We ran LAK on InSbSeTe2 in Imm2 (-1.2% biaxial strain in the (001) plane) and found that its calculated band gap Eg is 0.00 eV. We ran DFT (PBE) on 3C-SiC (+2% biaxial strain in the (001) plane, other dimensions held) and found that its calculated band gap Eg is 1.26 eV. Measurements on unstrained SiC (β (cubic, diamond-type), F-43m) find a band gap of 2.2 eV. When FePdNiPt in P4/mmm (+2.4% biaxial strain in the (001) plane) is calculated with WC, the calculated band gap Eg is 0.00 eV. When an atomically thin sheet of Ge2Bi3SbTe8 (-1.5% biaxial strain in its plane) is calculated with HSE06@PBE, the calculated band gap Eg is 1.36 eV. We ran GLLB-SC on BaPbTi2O6 in I4mm (+2% biaxial strain in the (110) plane, other dimensions held) and found that its calculated band gap Eg is 3.74 eV. We ran HSE06 hybrid DFT on zinc-blende GaSb in F-43m and found that its calculated band gap Eg is 0.60 eV. Experimentally, it has a band gap of 0.72 eV (sphalerite). When Sn2InTaO6 in P4/mmm is calculated with HSE06@PBE, the calculated band gap Eg is 2.73 eV. When wurtzite ZnS is calculated with PBE+D3, the calculated band gap Eg is 2.44 eV. Experiment gives it a band gap of 3.91 eV (2H, 2 K, gap at Gamma).